DFT results

- Al(Me-amd)I2 adsorbed on Al-terminated θ-CuAl2(001), Me-amd: N,N'-dimethylacetamidinate: rev-vdW-DF2 closest Al(ads)–Cu(surf) contact 2.61 angstrom, nearest-neighbor distance from adsorbate Al to surface Al 2.82 angstrom, closest N(ads)–Al(surf) contact 1.93 angstrom, closest C(ads)–Al(surf) contact 2.14 angstrom, closest I(ads)–Al(surf) contact 2.85 angstrom, largest Al-N bond length inside the adsorbate 2.00 angstrom
- AlBr3 on the bare copper (111) surface, molecularly adsorbed at 1.14 per nm²: rev-vdW-DF2 shortest bond length between an Al atom of the adsorbate and an Cu atom of the surface 2.44 angstrom